First-principles data

According to r²SCAN, intermetallic Ti6TaIn in R-3m has an interband ε2 (3 eV) of 17 and an interband ε2 (5 eV) of 8.1.
According to r²SCAN, magnesium cobalt silicide (Mg2Co3Si) in R-3m has a states at the Fermi level per eV per atom of its element (Co 3d) of 0.73 and a states at the Fermi level per eV per atom of its element (Si 3p) of 0.43.